First-principles data

Calculations on TaCu5 (space group P-62m) with TM yield a N(E) within ~0.2 eV of EF of 0.443 states/eV per atom. Calculations on TiPd2 (space group I4/mmm) (-3% uniaxial strain along [100]) with HSE06 yield a N(E) within ~0.2 eV of EF of 0.380 states/eV per atom and a mean Fermi velocity ⟨vF⟩ of 4.996 10⁵ m/s. Calculations on Rh3Au (space group Cmmm) with r²SCAN-L yield a N(E) within ~0.2 eV of EF of 1.744 states/eV per atom and a mean Fermi velocity ⟨vF⟩ of 3.010 10⁵ m/s. Calculations on WIn2OF5 (space group I4mm) (at 6 GPa) with GGA-PBEsol yield a N(E) within ~0.2 eV of EF of 0.589 states/eV per atom. With r²SCAN, we obtain for Sn2CdBi2 (space group I4/mmm) a N(E) within ~0.2 eV of EF of 0.518 states/eV per atom. With r²SCAN+rVV10, we obtain for Ru7Ir (space group P-6m2) a N(E) within ~0.2 eV of EF of 0.745 states/eV per atom. With HSE06, we obtain for Ni3P2 (space group P-4m2) a N(E) within ~0.2 eV of EF of 0.408 states/eV per atom. Calculations on PtCu3 (space group Pm-3m) (+1% biaxial strain in the (110) plane) with LDA yield a N(E) within ~0.2 eV of EF of 0.458 states/eV per atom. Calculations on LuGa2Al2 (space group I4/mmm) (+2% (001) biaxial strain) with GGA-PBEsol yield a N(E) within ~0.2 eV of EF of 0.434 states/eV per atom and a mean in-plane normal stress in the tension-positive convention of 2.533 GPa. With LAK, we obtain for Ta2Nb2VC5 (space group R3m) (+0.75% (0001) biaxial strain) a N(E) within ~0.2 eV of EF of 0.364 states/eV per atom. Calculations on Sn2PtTe6 (space group P-3m1) (-1.2% biaxial strain in the (10-10) plane) with r²SCAN+rVV10 yield a N(E) within ~0.2 eV of EF of 0.344 states/eV per atom and a mean in-plane normal stress in the tension-positive convention of -0.697 GPa. With LDA, we obtain for Zr4RuRh (space group P4/mmm) a N(E) within ~0.2 eV of EF of 0.828 states/eV per atom. Calculations on Ca3Hg2As4 (space group C2/m) (lattice fixed to that of Ca3Zn2As4) with GGA-PBEsol yield a N(E) within ~0.2 eV of EF of 0.154 states/eV per atom, an arithmetic mean of the Voigt and Reuss shear moduli of 34.53 GPa, an E_VRH of 88.56 GPa, a VRH Poisson's ratio of 0.282, a vL (polycrystal) of 4.018 km s⁻¹ and a transverse sound velocity vt of the polycrystalline aggregate of 2.213 km s⁻¹. Calculations on MnPtRuSn (space group F-43m) (at 4 GPa) with GGA-PBEsol yield a N(E) within ~0.2 eV of EF of 0.639 states/eV per atom, a mean Fermi velocity ⟨vF⟩ of 3.355 10⁵ m/s, a near-EF spin polarization of -11.70 % and a largest on-site spin moment of 3.677 μB. Calculations on AlB2-type ZrB2 (+1% [0001] uniaxial strain) with LDA yield a N(E) within ~0.2 eV of EF of 0.104 states/eV per atom, an energy difference ΔE with respect to the unstrained lattice of 1.117 meV per atom and an axial stress under uniaxial loading (tensile positive) of 4.100 GPa. With SG4, we obtain for UWN4 (space group P4/mmm) (+1.5% (001) biaxial strain) a N(E) within ~0.2 eV of EF of 0.452 states/eV per atom, an energy difference ΔE with respect to the unstrained lattice of 9.562 meV per atom and a mean in-plane normal stress in the tension-positive convention of 9.273 GPa. Calculations on Ca5Au4Cd (space group P4/mmm) with r²SCAN (remark: doubtful) yield a N(E) within ~0.2 eV of EF of 0.632 states/eV per atom. With LDA, we obtain for ScCoTiSi2 (space group C2/m) a N(E) within ~0.2 eV of EF of 0.628 states/eV per atom. Calculations on IrPt4Al5 (space group P4/mmm) (lattice fixed to that of IrCo4Al5) with GGA-PBEsol yield a N(E) within ~0.2 eV of EF of 0.314 states/eV per atom, a C11 of 464.9 GPa, a C12 of 441.6 GPa, a C13 of 475.6 GPa, a C33 of 450.6 GPa and a C44 of 202.7 GPa. With r²SCAN, we obtain for ZrMoW (space group Imma) a N(E) within ~0.2 eV of EF of 0.460 states/eV per atom. With HSE06, we obtain for MgCdSn2O4 (space group Cmmm) (lattice fixed to that of MgCdZn2O4) a N(E) within ~0.2 eV of EF of 0.193 states/eV per atom. Calculations on Sr2WTiO6 (space group C2/m) with GGA-PBEsol yield a N(E) within ~0.2 eV of EF of 0.276 states/eV per atom. Calculations on hcp Rh (space group P63/mmc) with r²SCAN-L yield a N(E) within ~0.2 eV of EF of 1.746 states/eV per atom and a mean Fermi velocity ⟨vF⟩ of 3.669 10⁵ m/s. Calculations on K2NaUF6 (space group Fm-3m) with GGA-PBEsol (remark: doubtful) yield a N(E) within ~0.2 eV of EF of 0.929 states/eV per atom and a near-EF spin polarization of 94.27 %.